Computed values

transition-state theory on rev-vdW-DF2//r²SCAN+rVV10 (no better than guessing on published processes) gives the initial uptake of Mo(CO)6 after the inhibitor 3-hexyne (100 Pa; a layer with a one-molecule gap in each cell wherever it stays) on bare W(110) against amorphous Si3N4 having 4.3 NH2 and 4.3 NH sites per nm² (precursor partial pressure 10 Pa) (remark: this method missed its lab check on sticking probabilities; first steps on ideal surfaces, not a film's selectivity; one patch of a glass that a learned potential made; the slab has a lower form; this approach missed its lab check on selectivity; uptake on W(110) may be too high) a log10 of the uptake selectivity for W(110) over Si3N4 (ratio of rates) at 150 °C of 13.2, a log10 of the uptake selectivity for W(110) over Si3N4 (ratio of rates) at 250 °C of 11.5 and a log10 of the uptake selectivity for W(110) over Si3N4 (ratio of rates) at 350 °C of 10.3.